Simulation summary

lanthanum copper iron oxide La2CuFeO6 [P2_1/c, monoclinic] by r2SCAN -> E_f -2.55 eV atom⁻¹